Calculated properties

| compound | symmetry | system | functional | remark | height of the highest saddle point above the substitutional configuration of the diffusing atom [eV] |
|---|---|---|---|---|---|
| Zr | P63/mmc | Ir migration by the interstitial mechanism | PBEsol on r2SCAN geometries | the same calculation in r2SCAN missed its lab check; a lower path may be missing | 1.21 |
| Ti | P63/mmc, #194 | migration of the zinc interstitial | RPBE on r2SCAN geometries | the same calculation in r2SCAN missed its lab check | 2.76 |
| Nb | Im-3m, #229 | migration of the chromium interstitial | PBEsol on r2SCAN geometries | the same calculation in r2SCAN missed its lab check | 2.70 |
| Ta | Im-3m, #229 | migration of the beryllium interstitial | RPBE on r2SCAN geometries | the same calculation in r2SCAN missed its lab check | 1.71 |